HSE06 predicts that tetragonal MgBa2H2Se2 [I4/mmm, tetragonal] has a theoretical E_g (direct) of 3.22 eV, a bandgap calculated with spin–orbit coupling (SOC) of 2.98 eV, a calculated density of 4.62 g/cc and an energy above the convex hull of competing phases of 58 meV atom⁻¹.

RPBE gives the (001) surface of LuHf2IrGeAs [Pmmn] an adsorption energy of CO calculated with the RPBE functional of -0.34 eV.

r²SCAN gives CsScTe2 [I-42d] a total magnetic moment per atom of 0.00 Bohr magnetons per atom.

r²SCAN predicts that hexagonal SrNaAs [P-62m, hexagonal] has a calculated density of 3.80 g/cc, an energy above the convex hull of competing phases of -74 meV atom⁻¹ and an atomization energy per atom of 2.98 eV/atom.

r²SCAN predicts that a neutral missing O atom (v_O) in rhombohedral Ir6Ba3CsO19 [R3, rhombohedral] has a vacancy-induced Δμ_tot of 0.33 μB.

r²SCAN predicts that Na6WN4 [P63mc] has a total magnetic moment per atom of 0.00 Bohr magnetons per atom.

r2SCAN+U+rVV10 predicts that hexagonal Ni4Li2O5 [P63mc, hexagonal] has a formation energy of -1.41 eV/atom.

r²SCAN gives YNi4Zn2 [I4/mmm] a total magnetic moment per atom of 0.00 Bohr magnetons per atom.